formula & case & method & remark & thermodynamic energy threshold E_thr at 0 K [eV] \\
\hline
gas-phase ion-pair formation e⁻ + GaMe(O2CH) → Ga(O2CH)⁺ + CH3⁻ + e⁻ & - & r²SCAN-D4//ωB97X-D3(BJ) & not checked against measurements & 10.39 \\
gas-phase ion-pair formation e⁻ + InCpMe2 → InMe2⁺ + Cp⁻ + e⁻ & - & PBE0-D3(BJ)//ωB97X-D3(BJ) & not checked against measurements & 6.60 \\
dissociative electron capture by gaseous InCl(OH)2 to form the InCl(OH)⁻ anion and neutral OH & - & ωB97M-V//ωB97X-D3(BJ) & not checked against measurements & 0.56 \\
gas-phase ion-pair formation e⁻ + GaMe(nBu) → GaMe⁺ + nBu⁻ + e⁻ & - & B2GP-PLYP-D3(BJ)//ωB97X-D3(BJ) & not checked against measurements & 9.12 \\
ionizing electron–TiF(OH)3 collision producing TiF(OH)2 + OH⁺ + 2e in the gas phase & - & CCSD(T)//ωB97X-D3(BJ) & not checked against measurements & 17.52 \\
the gas-phase ion-pair formation e⁻ + BCl2(NEtMe) → BCl2⁻ + NEtMe⁺ (rearranged) + e⁻ & - & B2GP-PLYP-D3(BJ)//ωB97X-D3(BJ) & not checked against measurements & 9.27 \\
dissociative electron capture by gaseous HNiPr2 to form the CH3CHNHCH(CH3)2⁻ anion and neutral CH3 & parent molecule: diisopropylamine & r²SCAN-D4//ωB97X-D3(BJ) & not checked against measurements & 3.52 \\
gas-phase dissociative ionization e⁻ + Co(allyl)(CO)3 → Co(CO)3 + allyl⁺ + 2 e⁻ & - & B2GP-PLYP-D3(BJ)//ωB97X-D3(BJ) & not checked against measurements; the double hybrid and the other functionals disagree; spin-contaminated & 12.17 \\
gas-phase dissociative ionization e⁻ + AlMe2(OH) → AlMe(OH)⁺ + CH3 + 2 e⁻ & - & B2GP-PLYP-D3(BJ)//ωB97X-D3(BJ) & not checked against measurements & 10.00 \\
the gas-phase dissociative ionization e⁻ + RuCl2(CO)2 → RuCl2(CO) + CO⁺ + 2 e⁻ & - & B2GP-PLYP-D3(BJ)//ωB97X-D3(BJ) & not checked against measurements & 15.87 \\
gas-phase dissociative ionization e⁻ + Ir(Me-amd)(C2H4)2 → Ir(C2H4)2⁺ + Me-amd + 2 e⁻ & Me-amd: N,N'-dimethylacetamidinato & r²SCAN-D4//ωB97X-D3(BJ) & not checked against measurements; a ground state's spin is unsure & 10.84 \\
the gas-phase ion-pair formation e⁻ + RhCp(chd) → RhCp⁻ + chd⁺ + e⁻ & chd: 1,3-cyclohexadiene & PBE0-D3(BJ)//ωB97X-D3(BJ) & not checked against measurements; the double hybrid and the other functionals disagree & 10.51 \\
dissociative electron attachment to gas-phase BHI2 yielding H⁻ and BI2 & - & CCSD(T)//ωB97X-D3(BJ) & not checked against measurements & 3.56 \\
gas-phase ion-pair formation e⁻ + BH2(iPr) → BH2⁻ + iPr⁺ + e⁻ & - & PBE0-D3(BJ)//ωB97X-D3(BJ) & not checked against measurements; a ground state's spin is unsure & 11.00 \\
gas-phase dissociative ionization e⁻ + nPr → C3H6 + H⁺ + 2 e⁻ & parent molecule: propyl radical & PBE0-D3(BJ)//ωB97X-D3(BJ) & not checked against measurements & 15.13 \\
gas-phase ion-pair formation e⁻ + BMe(NH2)2 → BMe(NH2)⁺ + NH2⁻ + e⁻ & - & CCSD(T)//ωB97X-D3(BJ) & not checked against measurements & 10.83 \\
the gas-phase dissociative electron attachment e⁻ + SiHF2Cl → SiHF2⁻ + Cl & - & CCSD(T)//ωB97X-D3(BJ) & not checked against measurements & 3.31 \\
the gas-phase dissociative electron attachment e⁻ + C3H8 → C2H5 + CH3⁻ & parent molecule: propane & B2GP-PLYP-D3(BJ)//ωB97X-D3(BJ) & not checked against measurements & 3.70 \\
gas-phase negative ion formation via e⁻ + OsI4 → OsI3⁻ + I & - & r²SCAN-D4//ωB97X-D3(BJ) & not checked against measurements & -0.63 \\
gas-phase dissociative electron attachment e⁻ + Mo(O)EtCl → MoOCl⁻ + C2H5 & - & CCSD(T)//ωB97X-D3(BJ) & not checked against measurements; some of this molecule's thresholds have a large triples correction; a ground state's spin is unsure & 1.19 \\
gas-phase negative ion formation via e⁻ + MoCl3Br2 → MoCl3Br⁻ + Br & - & r²SCAN-D4//ωB97X-D3(BJ) & not checked against measurements & -1.07 \\
the gas-phase dissociative ionization e⁻ + Mo(NtBu)(OH)2 → Mo(NtBu)(OH)⁺ + OH + 2 e⁻ & - & ωB97M-V//ωB97X-D3(BJ) & not checked against measurements; a ground state's spin is unsure & 11.25 \\
ion-pair production in the gas phase (e + CHF2CF2CHF2 → CHF2CF2CF2⁺ + H⁻ + e) & parent molecule: 1,1,2,2,3,3-hexafluoropropane & PBE0-D3(BJ)//ωB97X-D3(BJ) & not checked against measurements & 12.49 \\
dissociative electron attachment to gas-phase GeFBr3 yielding F⁻ and GeBr3 & - & B2GP-PLYP-D3(BJ)//ωB97X-D3(BJ) & not checked against measurements & 1.57 \\
the gas-phase dissociative ionization e⁻ + MeCHO → CH2CHO + H⁺ + 2 e⁻ & parent molecule: acetaldehyde & CCSD(T)//ωB97X-D3(BJ) & - & 17.66 \\
gas-phase dissociative electron attachment e⁻ + Ni(EtCp)F → NiF + EtCp⁻ & - & PBE0-D3(BJ)//ωB97X-D3(BJ) & not checked against measurements & 2.04 \\
the gas-phase dissociative electron attachment e⁻ + GaCpCl2 → GaCl2 + Cp⁻ & - & B2GP-PLYP-D3(BJ)//ωB97X-D3(BJ) & not checked against measurements & 0.91 \\
polar dissociation of an isolated GeCl4(NH3) molecule to GeCl4⁻ and NH3⁺ by electron impact & - & PBE0-D3(BJ)//ωB97X-D3(BJ) & not checked against measurements & 8.20 \\
ionizing electron–Ir(CO)(N2) collision producing Ir(CO) + N2⁺ + 2e in the gas phase & - & CCSD(T)//ωB97X-D3(BJ) & not checked against measurements & 16.58 \\
gas-phase dissociative ionization e⁻ + Ni(EtCp)F → NiF⁺ + EtCp + 2 e⁻ & - & ωB97M-V//ωB97X-D3(BJ) & not checked against measurements & 12.73 \\
gas-phase negative ion formation via e⁻ + SiH2(NH2)2 → SiH(NH2)2⁻ + H & - & r²SCAN-D4//ωB97X-D3(BJ) & not checked against measurements & 3.14 \\
gas-phase negative ion formation via e⁻ + ReBr5 → ReBr4⁻ + Br & - & B2GP-PLYP-D3(BJ)//ωB97X-D3(BJ) & not checked against measurements & -1.01 \\